Simulation summary

Within HSE06 hybrid DFT, Ge2PoO6 (P-31m) is found to have a net magnetic moment of 0.0 μB per atom.

PdHg2 (Fm-3m) was studied in r2SCAN meta-GGA, where its net magnetic moment equals 0.0 μB per atom.